First-principles data

Sr2SeBr2, S dopant on a Br site (S_Br) in a sheet, substituted fraction x = 1/14
functional: HSE03
remark: doubtful: differences from other cells or methods may come from unequal k-meshes, smearings or other settings
largest single-site spin moment (m_max): 0.495 Bohr magnetons

tetragonal VPd6Sb (P4/mmm), neutral Pd vacancy defect (Va_Pd) (next to 8 Pd and 4 Sb), supercell size: 32 atoms, reference: pure elements
functional: PBEsol
energy of formation: 0.95 eV

trigonal Co2GaGe2 (P-3m1)
functional: WC
remark: doubtful: it includes the strain energy of another functional's geometry
ΔE_f: -0.27 eV atom⁻¹

orthorhombic In2Ga2AsSb3 (Amm2), neutral As on the Sb site (As_Sb) (site 1 of 2), supercell size: 32 atoms, reference: pure elements
functional: PBEsol
energy of formation: -0.27 eV

(100)-oriented tetragonal SrPtGa3 surface (I4mm), 8.7 Å thin film
functional: PBEsol
theoretical band gap: 0.00 eV

orthorhombic ScNiSi (Imma)
functional: r2SCAN
N(E) within ~0.4 eV of E_F: 0.616 states/eV per atom

trigonal GaAl2P3 (P3m1), Ge dopant on a Ga site (Ge_Ga) (site 2 of 2), substituted fraction x = 1/8
functional: r2SCAN+D3(BJ)
substitution energy E_sub: 1.78 eV

tetragonal Sr2BiF2 (I4/mmm)
functional: OFR2
N(E) within ~0.4 eV of E_F: 0.163 states/eV per atom

MgY2Rh4P3 (C222)
functional: r2SCAN+SOC
N(E) within ~0.4 eV of E_F: 0.414 states/eV per atom

orthorhombic Cd3HgS4 (Amm2)
functional: HSE12
average electron effective mass: 0.15 m0

(100)-oriented tetragonal Hf4Fe surface (I4/m), 11.5 Å thin film
functional: r2SCAN
N(E) within ~0.2 eV of E_F: 0.966 states/eV per atom
spin polarization near E_F: -3.70 %
largest single-site spin moment (m_max): 1.347 Bohr magnetons

rhombohedral Hg2Zn3Se2Te3 (R3m)
functional: LDA
remark: doubtful: it includes the strain energy of another functional's geometry
ΔE_f: -0.34 eV atom⁻¹

orthorhombic LaIrPtGa2 (Cmme), Co dopant on a Pt site (Co_Pt), substituted fraction x = 1/6
functional: r2SCAN
N(E) within ~0.4 eV of E_F: 0.507 states/eV per atom

Mg6MnGa2, (10-10) surface slab, roughly 14 angstroms thick, using the ordered phase's crystallographic axes, outermost gallium atoms replaced by indium
functional: r2SCAN
net magnetic moment μ: 0.44 μ_B/atom

(110)-oriented cubic CrMn2Ni surface (Fm-3m), 8.0 Å thin film
functional: rMS-RPBEl
remark: doubtful
net magnetic moment μ: 1.17 μ_B/atom

(001)-oriented orthorhombic Ba3CaMg surface (Cmcm), 6.2 Å thin film
functional: HSEsol
theoretical band gap: 0.00 eV

tetragonal Ba2IrGaN (P4/mmm)
functional: PBEsol
N(E) within ~0.4 eV of E_F: 0.571 states/eV per atom

tetragonal Ta2Co (I4/mcm), Ti dopant on a Ta site (Ti_Ta), substituted fraction x = 1/16
functional: MACE-MPA-0 (machine-learned potential)
substitution energy E_sub: 0.02 eV

monoclinic Cd3Zn3TeS3Se2 (Cm)
functional: PBEsol
ΔE_f: -0.61 eV atom⁻¹

(010)-oriented monoclinic LaCu2F6 surface (C2/m), 8.1 Å thin film
functional: r2SCAN
conduction band minimum below the vacuum level: 4.57 eV

tetragonal TaNi6Ga (P4/mmm), W dopant on a Ta site (W_Ta), substituted fraction x = 1/4
functional: HSE12s
remark: doubtful: the average over energy may be far from the value at the Fermi level itself, and can even change the other way
N(E) within ~0.4 eV of E_F: 0.297 states/eV per atom

orthorhombic Ir5Cu2 (Immm)
functional: PET-OMAD-S (machine-learned potential)
ΔE_f: 0.07 eV atom⁻¹

trigonal Zr10Si7 (P-31m), Sn dopant on a Si site (Sn_Si) (6-fold site), substituted fraction x = 1/21
functional: MACE-MPA-0 (machine-learned potential)
substitution energy E_sub: 1.98 eV

(11-20)-oriented rhombohedral CaAg2Ga surface (R-3m), 11.3 Å thin film
functional: PBEsol
workfunction: 3.89 eV